Simulation summary

| crystal | symmetry | method | remark | result |
|---|---|---|---|---|
| VAl2O5 | Cmcm | the RPA on the spins' coupling (on r2SCAN+U's orbitals) | too small to rank the orders | lead of parallel spins by the RPA 0.0 meV per magnetic atom |
| ordered Sr0.75Ca0.25TiO3 | Pm | PBEsol | - | density 4.90 g/cm³; energy above competing phases 9 meV/atom |